{"formula": "Ir", "sg": "Fm-3m", "case": "point defect B_i", "xc": "RPBE", "remark": "not checked against measurements", "site energy of B relative to its most favourable site, E_f − E_f,min [eV]": 0.00}
{"formula": "orthorhombic (Pca2_1) Hf0.5Zr0.5O2(001) ferroelectric capacitor with O-terminated IrO2(100) electrodes at zero bias", "case": "8 cation planes thick, ordered alloy, rutile IrO2 strained to fit the film, abrupt single-domain model, polarization counted from cubic fluorite", "xc": "PBEsol on r2SCAN+rVV10 geometries", "remark": "the same calculation in r2SCAN+rVV10 missed its lab check; includes any change in the interface's bonding", "n-type Schottky barrier for P away from the electrode relative to P toward it [eV]": 1.62}
{"formula": "low-density amorphous InGaZnO4 (5.24 g/cm³)", "case": "O atom (neighbours Ga at 1.88 Å (which has 5 O), Zn at 1.88 Å (3 O), In at 2.13 Å (5 O); 2.53 Å from the defect) at an O vacancy holding two H (charge +1; as two H on metals; the missing O was bonded to 2 Ga and 2 Zn; nearest metals Ga at 1.8 Å, Zn at 2.1 Å, Ga at 2.7 Å, Zn at 3.0 Å and Zn at 3.6 Å)", "xc": "LAK on r2SCAN geometries", "remark": "a learned potential made the glass; the structure isn't a minimum in HSE06; this form is never the stable one in HSE06", "atomic s spin population ρ_s in the PAW sphere [electrons]": 0.005, "on-site p spin magnetisation within the PAW radius [electrons]": 0.162}
{"formula": "Ru(0001), with a quarter layer of O in hcp hollows (2×2)", "case": "reaction aniline → C6H7N* (in which its C bonds to the surface's O), 1.01 nm² cell", "xc": "r2SCAN+rVV10", "Bader atomic charge of the O atom taking part in the reaction, at the transition state [e]": -0.91, "Bader atomic charge of the N atom taking part in the reaction, at the transition state [e]": -1.07}